At the PBE0-D3(BJ)//ωB97X-D3(BJ) level, the gas-phase dissociative electron attachment e⁻ + GaCl2(NEtMe) → GaCl2 + NEtMe⁻ (remark: not checked against measurements) shows a reaction threshold energy from thermochemistry at 0 K of 2.49 eV.
According to PBE0-D3(BJ)//ωB97X-D3(BJ), the gas-phase EI fragmentation pathway NbO(OH)2 + e⁻ → [NbO(OH)]⁺ + OH + 2e⁻ (remark: not checked against measurements) has a reaction threshold energy from thermochemistry at 0 K of 12.54 eV.
At the r2SCAN-D4//ωB97X-D3(BJ) level, the gas-phase electron-impact dissociative ionization PH + e⁻ → P⁺ + H + 2e⁻ (remark: not checked against measurements) shows a reaction threshold energy from thermochemistry at 0 K of 13.72 eV.
At the PBE0-D3(BJ)//ωB97X-D3(BJ) level, the gas-phase dissociative ionization e⁻ + NHtBu → (CH3)2CNH⁺ + CH3 + 2 e⁻ (parent molecule: tert-butylaminyl radical) (remark: not checked against measurements) shows a reaction threshold energy from thermochemistry at 0 K of 9.55 eV.
According to ωB97M-V//ωB97X-D3(BJ), F⁻ production by DEA to gas-phase Mo(CF3)F5 with Mo(CF3)F4 as the neutral fragment (remark: not checked against measurements) has a reaction threshold energy from thermochemistry at 0 K of -0.01 eV.
At the PBE0-D3(BJ)//ωB97X-D3(BJ) level, the electron-induced dipolar dissociation of gaseous GeHF2Cl into H⁻ and GeF2Cl⁺ (remark: not checked against measurements) shows a reaction threshold energy from thermochemistry at 0 K of 12.22 eV.
At the PBE0-D3(BJ)//ωB97X-D3(BJ) level, the Ir(CO)⁻ + Cl dissociation channel of electron attachment to an isolated IrCl(CO) molecule (remark: not checked against measurements; includes a large, rough spin-orbit shift) shows a reaction threshold energy from thermochemistry at 0 K of 2.32 eV.
According to ωB97M-V//ωB97X-D3(BJ), the reaction MoO2I(g) + e⁻ → MoO2⁺(g) + I(g) + 2e⁻ (remark: not checked against measurements) has a reaction threshold energy from thermochemistry at 0 K of 11.69 eV.
According to ωB97M-V//ωB97X-D3(BJ), the gas-phase dissociative ionization e⁻ + BBr3(SMe2) → BBr2(SMe2) + Br⁺ + 2 e⁻ (remark: not checked against measurements) has a reaction threshold energy from thermochemistry at 0 K of 15.65 eV.
At the CCSD(T)//ωB97X-D3(BJ) level, the MoO⁻ + Br dissociation channel of electron attachment to an isolated MoOBr molecule (remark: not checked against measurements; some of this molecule's thresholds have a large triples correction; a ground state's spin is unsure) shows a reaction threshold energy from thermochemistry at 0 K of 2.89 eV.
At the ωB97M-V//ωB97X-D3(BJ) level, the gas-phase dissociative electron attachment e⁻ + i-C4H10 → iBu⁻ + H (parent molecule: isobutane) (remark: not checked against measurements) shows a reaction threshold energy from thermochemistry at 0 K of 4.24 eV.
At the B2GP-PLYP-D3(BJ)//ωB97X-D3(BJ) level, the gas-phase dissociative electron attachment e⁻ + ZrEtCl3 → ZrEtCl2⁻ (rearranged) + Cl (remark: not checked against measurements; a ground state's spin is unsure) shows a reaction threshold energy from thermochemistry at 0 K of 4.16 eV.
At the B2GP-PLYP-D3(BJ)//ωB97X-D3(BJ) level, the reaction Si(CF3)Cl2(g) + e⁻ → SiCl2⁺(g) + CF3⁻(g) + e⁻ (remark: not checked against measurements) shows a reaction threshold energy from thermochemistry at 0 K of 9.53 eV.
According to ωB97M-V//ωB97X-D3(BJ), the gas-phase ion-pair formation e⁻ + AlH(vinyl) → Al(vinyl)⁺ + H⁻ + e⁻ (remark: not checked against measurements) has a reaction threshold energy from thermochemistry at 0 K of 8.87 eV.
According to B2GP-PLYP-D3(BJ)//ωB97X-D3(BJ), the gas-phase dissociative ionization e⁻ + Mn(OAc)2 → Mn(OAc)⁺ + OAc + 2 e⁻ (remark: not checked against measurements) has a reaction threshold energy from thermochemistry at 0 K of 11.86 eV.
At the CCSD(T)//ωB97X-D3(BJ) level, the gas-phase dissociative ionization e⁻ + SiH2Et2 → SiHEt2 + H⁺ + 2 e⁻ (remark: not checked against measurements) shows a reaction threshold energy from thermochemistry at 0 K of 17.57 eV.
At the r2SCAN-D4//ωB97X-D3(BJ) level, the gas-phase ion-pair formation e⁻ + W(O)Me → WO⁺ + CH3⁻ + e⁻ (remark: not checked against measurements) shows a reaction threshold energy from thermochemistry at 0 K of 10.71 eV.
According to ωB97M-V//ωB97X-D3(BJ), the reaction MnI(CO)2(g) + e⁻ → Mn(CO)2⁺(g) + I(g) + 2e⁻ (remark: not checked against measurements) has a reaction threshold energy from thermochemistry at 0 K of 9.39 eV.
According to PBE0-D3(BJ)//ωB97X-D3(BJ), the CoCl2⁻ + F dissociation channel of electron attachment to an isolated CoFCl2 molecule (remark: not checked against measurements) has a reaction threshold energy from thermochemistry at 0 K of 0.43 eV.
At the B2GP-PLYP-D3(BJ)//ωB97X-D3(BJ) level, the gas-phase dissociative electron attachment e⁻ + SnH3(OMe) → SnH2(OMe) + H⁻ (remark: not checked against measurements) shows a reaction threshold energy from thermochemistry at 0 K of 2.55 eV.
According to PBE0-D3(BJ)//ωB97X-D3(BJ), the gas-phase EI fragmentation pathway CHF2OCH3 + e⁻ → [CHF2]⁺ + OCH3 + 2e⁻ (parent molecule: difluoromethyl methyl ether) has a reaction threshold energy from thermochemistry at 0 K of 12.85 eV.
According to B2GP-PLYP-D3(BJ)//ωB97X-D3(BJ), the gas-phase dissociative ionization e⁻ + SbH2Et → SbH2⁺ + C2H5 + 2 e⁻ (remark: not checked against measurements) has a reaction threshold energy from thermochemistry at 0 K of 10.82 eV.
At the PBE0-D3(BJ)//ωB97X-D3(BJ) level, the gas-phase dissociative electron attachment e⁻ + Ge(OH)(dmap) → Ge(dmap)⁻ (rearranged) + OH (dmap: 1-dimethylamino-2-propoxo) (remark: not checked against measurements) shows a reaction threshold energy from thermochemistry at 0 K of 4.14 eV.
At the ωB97M-V//ωB97X-D3(BJ) level, dissociative electron capture by MoCl5(NH2) in the gas phase giving MoCl5 + NH2⁻ (remark: not checked against measurements) shows a reaction threshold energy from thermochemistry at 0 K of 0.56 eV.